formula; symmetry; case; method; result
Cu2CdGeTe3Se; Cm; nickel-for-copper substitution; r2SCAN+rVV10, against HSE06's band edges; "defect's deepest level, from the nearer band edge 0.26 eV; defect's donor level, below the conduction-band bottom 0.38 eV; defect's classical barrier to capture 0.30 eV; peak energy of the acceptor's emission 0.31 eV"
barium phosphide Ba3P2; I-42d; germanium-for-phosphorus substitution; r2SCAN+rVV10, against HSE06's band edges; "defect's deepest level, from the nearer band edge 0.31 eV; Ge's donor level below the conduction-band bottom 0.31 eV"